First-principles data

CaTiPt2 (P4/mmm) by r2SCAN => free-carrier plasma energy without interband screening 4.71 eV, lowest bare plasma energy over all polarisations 3.35 eV, ħω of the lowest plasmon 11.01 eV, plasmonic FOM (−Re ε/Im ε) at 633 nm 0.00, total solar absorptance of an opaque surface 42 %, visible transmittance T_vis at a film thickness of 10 nm 31 %
Ni3PdSi4 (P21/m) by r2SCAN => free-carrier plasma energy without interband screening 5.05 eV, lowest bare plasma energy over all polarisations 4.42 eV, ħω of the lowest plasmon 20.62 eV, total solar absorptance of an opaque surface 46 %, visible transmittance T_vis at a film thickness of 10 nm 23 %, hyperbolic bandwidth 0.00 eV
Ac1 Ag2 (P6/mmm, #191) by r2SCAN => free-carrier plasma energy without interband screening 5.08 eV, lowest bare plasma energy over all polarisations 3.98 eV, ħω of the lowest plasmon 11.10 eV, plasmonic FOM (−Re ε/Im ε) at 633 nm 1.8, total solar absorptance of an opaque surface 28 %, visible transmittance T_vis at a film thickness of 10 nm 46 %
Ga1 Ir1 Pd1 Zr1 (I4̄m2, #119) by r2SCAN => free-carrier plasma energy without interband screening 1.89 eV, lowest bare plasma energy over all polarisations 1.66 eV, ħω of the lowest plasmon 14.38 eV, total solar absorptance of an opaque surface 45 %, visible transmittance T_vis at a film thickness of 10 nm 17 %, hyperbolic bandwidth 0.00 eV